Within optB88-vdW//rev-vdW-DF2, the reaction W((CH3)3CN)2(N(CH3)2)2(g) + 12 H2O(g) → W(s) + 12 CO(g) + 27 H2(g) + 2 N2(g) (remark: this method missed its lab check, putting depositions too far uphill) is found to have a reaction energy from total electronic energies of 24.99 eV, a reaction free energy ΔG(T = 200 °C, p_i = 1 bar for each gas) of 1.74 eV, a reaction free energy ΔG(T = 300 °C, p_i = 1 bar for each gas) of -1.88 eV and a reaction free energy ΔG(T = 400 °C, p_i = 1 bar for each gas) of -5.55 eV. Within optB88-vdW//rev-vdW-DF2, the reaction TiCpCl3(g) + 11/6 (CH3)2NNH2(g) → TiN(s) + CpH(g) + 11/6 CH3NCH2(g) + 1/6 N2(g) + 3 HCl(g) + 1/2 NH3(g) (remark: this method missed its lab check, putting depositions too far uphill) is found to have a reaction energy from total electronic energies of 1.64 eV, a reaction free energy ΔG(T = 200 °C, p_i = 1 bar for each gas) of -1.43 eV, a reaction free energy ΔG(T = 300 °C, p_i = 1 bar for each gas) of -1.95 eV and a reaction free energy ΔG(T = 400 °C, p_i = 1 bar for each gas) of -2.47 eV. the reaction Ti(CH3)2Cp2(g) + 4 SiH3Cl(g) → TiSi2(s) + 2 SiCl2(g) + 5 C2H4(g) + 2 CH4(g) was studied in r2SCAN+rVV10//rev-vdW-DF2 (remark: this method missed its lab check, putting depositions too far uphill), where its reaction energy from total electronic energies equals 1.64 eV, its reaction free energy ΔG(T = 200 °C, p_i = 1 bar for each gas) equals -0.88 eV, its reaction free energy ΔG(T = 300 °C, p_i = 1 bar for each gas) equals -1.51 eV and its reaction free energy ΔG(T = 400 °C, p_i = 1 bar for each gas) equals -2.11 eV. the reaction 2 MoOCl4(g) + 4 NH3(g) → Mo2N(s) + 3/2 N2(g) + 8 HCl(g) + 2 H2O(g) was studied in optB88-vdW//rev-vdW-DF2 (remark: this method missed its lab check, putting depositions too far uphill), where its reaction energy from total electronic energies equals 4.27 eV, its reaction free energy ΔG(T = 200 °C, p_i = 1 bar for each gas) equals -0.06 eV, its reaction free energy ΔG(T = 300 °C, p_i = 1 bar for each gas) equals -0.78 eV and its reaction free energy ΔG(T = 400 °C, p_i = 1 bar for each gas) equals -1.51 eV. Within RPBE//rev-vdW-DF2, the reaction 1/4 [CuCl]4(g) + 1/2 HCOOH(g) → Cu(s) + 1/2 CO2(g) + HCl(g) (remark: this method missed its lab check, putting depositions too far uphill) is found to have a reaction energy from total electronic energies of 0.01 eV, a reaction free energy ΔG(T = 200 °C, p_i = 1 bar for each gas) of -0.45 eV, a reaction free energy ΔG(T = 300 °C, p_i = 1 bar for each gas) of -0.53 eV and a reaction free energy ΔG(T = 400 °C, p_i = 1 bar for each gas) of -0.61 eV. the reaction Co(acac)3(g) + 2 SiH3CH3(g) → CoSi2(s) + 11/5 CH2CCCCH2(g) + 6 CO(g) + 121/10 H2(g) (acac: acetylacetonate) was studied in RPBE//rev-vdW-DF2 (remark: this method missed its lab check, putting depositions too far uphill), where its reaction energy from total electronic energies equals 15.97 eV, its reaction free energy ΔG(T = 200 °C, p_i = 1 bar for each gas) equals 1.76 eV, its reaction free energy ΔG(T = 300 °C, p_i = 1 bar for each gas) equals -0.65 eV and its reaction free energy ΔG(T = 400 °C, p_i = 1 bar for each gas) equals -3.08 eV. Within RPBE//rev-vdW-DF2, the reaction Zr(N(CH3)2)3Cp(g) + 2 SiH3N(CH3)2(g) → ZrSi2(s) + 5 CH3NCH2(g) + 5/2 C2H4(g) + 3 H2(g) (remark: this method missed its lab check, putting depositions too far uphill) is found to have a reaction energy from total electronic energies of 5.09 eV, a reaction free energy ΔG(T = 200 °C, p_i = 1 bar for each gas) of -0.64 eV, a reaction free energy ΔG(T = 300 °C, p_i = 1 bar for each gas) of -1.70 eV and a reaction free energy ΔG(T = 400 °C, p_i = 1 bar for each gas) of -2.76 eV. the reaction 3 HfI4(g) + 9/2 N2H4(g) → Hf3N4(s) + 3/2 N2(g) + 2 NH3(g) + 12 HI(g) was studied in RPBE//rev-vdW-DF2 (remark: this method missed its lab check, putting depositions too far uphill), where its reaction energy from total electronic energies equals 2.33 eV, its reaction free energy ΔG(T = 200 °C, p_i = 1 bar for each gas) equals -4.14 eV, its reaction free energy ΔG(T = 300 °C, p_i = 1 bar for each gas) equals -5.09 eV and its reaction free energy ΔG(T = 400 °C, p_i = 1 bar for each gas) equals -6.07 eV. Within optB88-vdW//rev-vdW-DF2, the reaction Rh(EtCp)(CO)2(g) + 2 CH3OH(g) → Rh(s) + EtCpH(g) + 1/20 cyclo[C(CHCH3)CHCHCHCH](g) + 2 CO2(g) + 33/20 CH4(g) (EtCpH: 1-ethylcyclopentadiene) (remark: this method missed its lab check, putting depositions too far uphill) is found to have a reaction energy from total electronic energies of -2.11 eV, a reaction free energy ΔG(T = 200 °C, p_i = 1 bar for each gas) of -3.07 eV, a reaction free energy ΔG(T = 300 °C, p_i = 1 bar for each gas) of -3.24 eV and a reaction free energy ΔG(T = 400 °C, p_i = 1 bar for each gas) of -3.41 eV. the heterogeneous reaction Ni(CO)₄(gas) + 2 O₂(gas) → Ni(solid) + 4 CO₂(gas) was studied in rev-vdW-DF2 (remark: this method missed its lab check, putting depositions too far uphill), where its reaction energy from total electronic energies equals -9.93 eV, its reaction free energy ΔG(T = 200 °C, p_i = 1 bar for each gas) equals -10.03 eV, its reaction free energy ΔG(T = 300 °C, p_i = 1 bar for each gas) equals -10.07 eV and its reaction free energy ΔG(T = 400 °C, p_i = 1 bar for each gas) equals -10.11 eV. the reaction Co(EtCp)2(g) + 5/3 (CH3)2NNH2(g) → Co(s) + 7 C2H4(g) + 10/3 HCN(g) was studied in r2SCAN+rVV10//rev-vdW-DF2 (remark: this method missed its lab check, putting depositions too far uphill), where its reaction energy from total electronic energies equals 7.71 eV, its reaction free energy ΔG(T = 200 °C, p_i = 1 bar for each gas) equals 0.89 eV, its reaction free energy ΔG(T = 300 °C, p_i = 1 bar for each gas) equals -0.37 eV and its reaction free energy ΔG(T = 400 °C, p_i = 1 bar for each gas) equals -1.62 eV. the reaction 5 MoH2Cp2(g) + 3/2 Si2H6(g) → Mo5Si3(s) + 10 CpH(g) + 9/2 H2(g) was studied in r2SCAN+rVV10//rev-vdW-DF2 (remark: this method missed its lab check, putting depositions too far uphill), where its reaction energy from total electronic energies equals -2.27 eV, its reaction free energy ΔG(T = 200 °C, p_i = 1 bar for each gas) equals -7.73 eV, its reaction free energy ΔG(T = 300 °C, p_i = 1 bar for each gas) equals -8.91 eV and its reaction free energy ΔG(T = 400 °C, p_i = 1 bar for each gas) equals -10.06 eV. Within rev-vdW-DF2, the reaction Ru(hfac)2(CO)2(g) + 5 H2(g) + 6 O2(g) → Ru(s) + 6 CO2(g) + 6 CO(g) + 12 HF(g) (hfac: hexafluoroacetylacetonate) (remark: this method missed its lab check, putting depositions too far uphill) is found to have a reaction energy from total electronic energies of -23.78 eV, a reaction free energy ΔG(T = 200 °C, p_i = 1 bar for each gas) of -32.89 eV, a reaction free energy ΔG(T = 300 °C, p_i = 1 bar for each gas) of -34.80 eV and a reaction free energy ΔG(T = 400 °C, p_i = 1 bar for each gas) of -36.71 eV. Within RPBE//rev-vdW-DF2, the reaction NiCp(NO)(g) + SiCl4(g) + 5 H2(g) → NiSi(s) + CpH(g) + 4 HCl(g) + NH3(g) + H2O(g) (remark: this method missed its lab check, putting depositions too far uphill) is found to have a reaction energy from total electronic energies of -1.28 eV, a reaction free energy ΔG(T = 200 °C, p_i = 1 bar for each gas) of -1.19 eV, a reaction free energy ΔG(T = 300 °C, p_i = 1 bar for each gas) of -1.28 eV and a reaction free energy ΔG(T = 400 °C, p_i = 1 bar for each gas) of -1.36 eV. the reaction Pt(CH3)2(cod)(g) + 10 (CH3)2NNH2(g) → Pt(s) + 10 CH3NCH2(g) + 10 HCN(g) + 19 H2(g) (cod: 1,5-cyclooctadiene) was studied in r2SCAN+rVV10//rev-vdW-DF2 (remark: this method missed its lab check, putting depositions too far uphill), where its reaction energy from total electronic energies equals 22.21 eV, its reaction free energy ΔG(T = 200 °C, p_i = 1 bar for each gas) equals -2.42 eV, its reaction free energy ΔG(T = 300 °C, p_i = 1 bar for each gas) equals -6.45 eV and its reaction free energy ΔG(T = 400 °C, p_i = 1 bar for each gas) equals -10.53 eV. Within RPBE//rev-vdW-DF2, the reaction HfI4(g) + 4 SiH3Cl(g) → HfSi2(s) + 2 SiCl2(g) + 6 H2(g) + 4 I(g) (remark: this method missed its lab check, putting depositions too far uphill) is found to have a reaction energy from total electronic energies of 10.07 eV, a reaction free energy ΔG(T = 200 °C, p_i = 1 bar for each gas) of 6.24 eV, a reaction free energy ΔG(T = 300 °C, p_i = 1 bar for each gas) of 5.49 eV and a reaction free energy ΔG(T = 400 °C, p_i = 1 bar for each gas) of 4.74 eV. Within r2SCAN+rVV10//rev-vdW-DF2, RuF₅(g) + 4/3 Al(CH₃)₃(g) -> RuAl(s) + 1/3 AlF₃(g) + 4 CH₃F(g) (remark: this method missed its lab check, putting depositions too far uphill) is found to have a reaction energy from total electronic energies of -4.81 eV, a reaction free energy ΔG(T = 200 °C, p_i = 1 bar for each gas) of -5.45 eV, a reaction free energy ΔG(T = 300 °C, p_i = 1 bar for each gas) of -5.62 eV and a reaction free energy ΔG(T = 400 °C, p_i = 1 bar for each gas) of -5.76 eV. Within r2SCAN+rVV10//rev-vdW-DF2, MoSi₂(s) deposition via Mo(N(CH₃)₂)4(g) + 4 Si₂Cl₆(g) → MoSi₂(s) + 6 SiCl₄(g) + 4 CH₃NCH₂(g) + 2 H₂(g) (remark: this method missed its lab check, putting depositions too far uphill) is found to have a reaction energy from total electronic energies of 1.62 eV, a reaction free energy ΔG(T = 200 °C, p_i = 1 bar for each gas) of -3.59 eV, a reaction free energy ΔG(T = 300 °C, p_i = 1 bar for each gas) of -4.50 eV and a reaction free energy ΔG(T = 400 °C, p_i = 1 bar for each gas) of -5.40 eV. Within rev-vdW-DF2, the reaction Ti(CH3)2Cp2(g) + 16 H2(g) → Ti(s) + 12 CH4(g) (remark: this method missed its lab check, putting depositions too far uphill) is found to have a reaction energy from total electronic energies of -11.45 eV, a reaction free energy ΔG(T = 200 °C, p_i = 1 bar for each gas) of -6.86 eV, a reaction free energy ΔG(T = 300 °C, p_i = 1 bar for each gas) of -6.40 eV and a reaction free energy ΔG(T = 400 °C, p_i = 1 bar for each gas) of -5.89 eV. Within r2SCAN+rVV10//rev-vdW-DF2, the reaction Cu(hfac)(cod)(g) + [Al(N(CH3)2)3]2(g) → CuAl(s) + Al(N(CH3)2)2(hfac)(g) + cod(g) + 4 CH3NCH2(g) + 2 H2(g) (cod: 1,5-cyclooctadiene, hfac: hexafluoroacetylacetonate) (remark: this method missed its lab check, putting depositions too far uphill) is found to have a reaction energy from total electronic energies of 6.07 eV, a reaction free energy ΔG(T = 200 °C, p_i = 1 bar for each gas) of 0.68 eV, a reaction free energy ΔG(T = 300 °C, p_i = 1 bar for each gas) of -0.27 eV and a reaction free energy ΔG(T = 400 °C, p_i = 1 bar for each gas) of -1.23 eV. the reaction 5 Ti(N(CH3)2)4(g) + 2 Si2Cl6(g) → Ti5Si4(s) + 20 CH3NCH2(g) + 4 H2(g) + 12 HCl(g) was studied in optB88-vdW//rev-vdW-DF2 (remark: this method missed its lab check, putting depositions too far uphill), where its reaction energy from total electronic energies equals 36.14 eV, its reaction free energy ΔG(T = 200 °C, p_i = 1 bar for each gas) equals 13.00 eV, its reaction free energy ΔG(T = 300 °C, p_i = 1 bar for each gas) equals 8.88 eV and its reaction free energy ΔG(T = 400 °C, p_i = 1 bar for each gas) equals 4.76 eV. the reaction MoH2Cp2(g) + 9 O2(g) → Mo(s) + 8 CO2(g) + 2 CO(g) + 6 H2(g) was studied in r2SCAN+rVV10//rev-vdW-DF2 (remark: this method missed its lab check, putting depositions too far uphill), where its reaction energy from total electronic energies equals -33.15 eV, its reaction free energy ΔG(T = 200 °C, p_i = 1 bar for each gas) equals -37.42 eV, its reaction free energy ΔG(T = 300 °C, p_i = 1 bar for each gas) equals -38.16 eV and its reaction free energy ΔG(T = 400 °C, p_i = 1 bar for each gas) equals -38.91 eV. the reaction HfI4(g) + SiCl4(g) + 4 H2(g) → HfSi(s) + 4 HCl(g) + 4 HI(g) was studied in r2SCAN+rVV10//rev-vdW-DF2 (remark: this method missed its lab check, putting depositions too far uphill), where its reaction energy from total electronic energies equals 6.69 eV, its reaction free energy ΔG(T = 200 °C, p_i = 1 bar for each gas) equals 5.12 eV, its reaction free energy ΔG(T = 300 °C, p_i = 1 bar for each gas) equals 4.81 eV and its reaction free energy ΔG(T = 400 °C, p_i = 1 bar for each gas) equals 4.51 eV. the reaction TiI4(g) + 2 SiH3N(CH3)2(g) → TiSi(s) + SiI4(g) + 2 HN(CH3)2(g) + 2 H2(g) was studied in optB88-vdW//rev-vdW-DF2 (remark: this method missed its lab check, putting depositions too far uphill), where its reaction energy from total electronic energies equals 1.02 eV, its reaction free energy ΔG(T = 200 °C, p_i = 1 bar for each gas) equals 0.16 eV, its reaction free energy ΔG(T = 300 °C, p_i = 1 bar for each gas) equals -0.03 eV and its reaction free energy ΔG(T = 400 °C, p_i = 1 bar for each gas) equals -0.22 eV.